Compound, Space group, System, Theory, Remark, Result
SeZn, -, Mo-for-Zn substitution, HSE06 hybrid DFT, -, highest stable charge 2 e; lowest stable charge 0.00 e
orthorhombic MgO2Zn, Pmc21, "Pb-for-Zn substitution, chemically ordered alloy", DD-RSH-CAM, a further charge may be stable, highest stable charge 2 e; lowest stable charge 0.00 e
cubic MgSe8Zn7, F-43m, "Ti-for-Zn substitution, atomically ordered alloy, substitution at the 4b Wyckoff site, 4 neighbouring Se atoms, average site–Se distance 2.47 Å", HSE06 hybrid DFT, a further charge may be stable; this method missed its lab check, highest stable charge 2 e; lowest stable charge 0.00 e
InAl3P4, P-43m, "Si on In's site, an ordered alloy", HSE06 hybrid DFT, this method missed its lab check, highest stable charge 1 e; lowest stable charge 0.00 e
cubic Al3GaP4, P-43m, "Pd interstitial defect, chemically ordered alloy", HSE06 hybrid DFT, a lower state may be missing; a further charge may be stable; a charge may not be stable; this method missed its lab check, highest stable charge 1 e; lowest stable charge 0.00 e
cubic Al4AsSb3, P-43m, "Te-for-As substitution, chemically ordered alloy", r2SCAN+rVV10 with HSE06 band edges, a further charge may be stable; this method missed its lab check, highest stable charge 1 e; lowest stable charge 0.00 e
alpha-quartz GeO2, -, Li-for-Ge substitution, r2SCAN with HSE06 band edges, -, highest stable charge 3 e; lowest stable charge -3 e
orthorhombic CN4Si2, Aea2, Bi-for-C substitution, r2SCAN with HSE06 band edges, a further charge may be stable; this method missed its lab check, highest stable charge 0.00 e
monoclinic As2Se3, -, "Ba-for-As substitution, 4e Wyckoff site, 3 Se neighbours, mean distance 2.42 Å", DD-RSH-CAM, this method missed its lab check, highest stable charge 1 e; lowest stable charge -1 e
monoclinic Al7GaN8, Cm, "Ce-for-Al substitution, atomically ordered alloy, substitution at the 4b Wyckoff site, 4 neighbouring N atoms, average site–N distance 1.89 Å", HSE06 hybrid DFT, not checked against measurements, highest stable charge 1 e; lowest stable charge 0.00 e
c-BN, -, Pt interstitial defect, HSE06 hybrid DFT, a lower state may be missing; a further charge may be stable; this method missed its lab check, highest stable charge 2 e
MgZn3Se4, P-43m, "Al on Zn's site, an ordered alloy", r2SCAN with HSE06 band edges, this method missed its lab check, highest stable charge 1 e; lowest stable charge 0.00 e
1T-HfS2, P-3m1, "vanadium (V, which isn't a vacancy) on Hf's site", DD-RSH-CAM, this method missed its lab check, highest stable charge 0.00 e
tetragonal BaTiO3, P4mm, K on Ti's site, r2SCAN with HSE06 band edges, the perfect host is probably unstable at 0 K; a charge may not be stable; a further charge may be stable, highest stable charge 1 e; lowest stable charge -3 e
substitutional Ca on the Mo site in freestanding 2H-MoS2 monolayer, -, -, HSE06 hybrid DFT, a charge is only barely stable, highest stable charge 1 e; lowest stable charge -2 e
InAlP2, P-4m2, interstitial Ni, DD-RSH-CAM, a lower state may be missing; a further charge may be stable; this method missed its lab check, highest stable charge 2 e; lowest stable charge 0.00 e
cubic AlGa3P4, P-43m, "Ir-for-Ga substitution, chemically ordered alloy", DD-RSH-CAM, a charge may not be stable, highest stable charge 2 e; lowest stable charge -2 e
Ge4SeS3, P-1, "As on S's site, an ordered alloy, on the 2i site with 3 Ge neighbours at a mean 2.44 Å", r2SCAN+rVV10 with HSE06 band edges, a charge may not be stable; a further charge may be stable; this method missed its lab check, highest stable charge 1 e; lowest stable charge -1 e
YAG (Al5O12Y3), Ia-3d, Ni interstitial defect, HSE06 hybrid DFT, a lower state may be missing; a further charge may be stable; this method missed its lab check, highest stable charge 3 e; lowest stable charge 0.00 e
Zn2SnO4, P4122, "F on O's site, on the 8d site with 3 Zn + 1 Sn neighbours at a mean 2.04 Å", DD-RSH-CAM, this method missed its lab check, highest stable charge 1 e; lowest stable charge 0.00 e
Zn4SeS3, P-43m, "interstitial Ru, an ordered alloy", r2SCAN with HSE06 band edges, a lower state may be missing, highest stable charge 2 e; lowest stable charge -1 e
rock salt PbSe, Fm-3m, Ru interstitial defect, HSE06 hybrid DFT, a lower state may be missing; a charge may not be stable; this method missed its lab check, highest stable charge 3 e
Pb2ZrTiO6, R3m, Ag on Zr's site, HSE06 hybrid DFT, a further charge may be stable, highest stable charge 3 e; lowest stable charge -3 e
CdTe, -, P interstitial defect, DD-RSH-CAM, a lower state may be missing; a charge may not be stable; a further charge may be stable; this method missed its lab check, highest stable charge 3 e
cubic AlAs4In3, P-43m, "Cd-for-In substitution, chemically ordered alloy", DD-RSH-CAM, this method missed its lab check, highest stable charge 0.00 e; lowest stable charge -1 e
anosovite-type N5Ta3, -, "Co-for-Ta substitution, Wyckoff 4c, CN = 6 (N), d_avg = 2.08 Å", r2SCAN with HSE06 band edges, a further charge may be stable; this method missed its lab check, highest stable charge 3 e; lowest stable charge -3 e
triclinic Ge4SSe3, P-1, "Ti interstitial defect, chemically ordered alloy", DD-RSH-CAM, a lower state may be missing; a further charge may be stable; this method missed its lab check, highest stable charge 3 e; lowest stable charge -1 e
Aurivillius-phase SrBi2Ta2O9, Cmc21, Cr on Bi's site, HSE06 hybrid DFT, a further charge may be stable; this method missed its lab check, highest stable charge 3 e; lowest stable charge -1 e
monoclinic BiSbTe3, P2/m, "H interstitial defect, chemically ordered alloy", r2SCAN+rVV10 with HSE06 band edges, a charge may not be stable; a lower state may be missing; a further charge may be stable; this method missed its lab check, highest stable charge 1 e; lowest stable charge -1 e
ferroelectric LiNbO3, R3c, B on Nb's site, r2SCAN with HSE06 band edges, the carriers may be the host's own; a charge may not be stable, highest stable charge 4 e
rhombohedral Sb2Te3, -, Pd-for-Sb substitution, r2SCAN+rVV10 with HSE06 band edges, a further charge may be stable; this method missed its lab check, highest stable charge 0.00 e
Al8SbAs7, F-43m, "interstitial Cl, an ordered alloy", DD-RSH-CAM, a lower state may be missing; this method missed its lab check, highest stable charge 1 e; lowest stable charge -1 e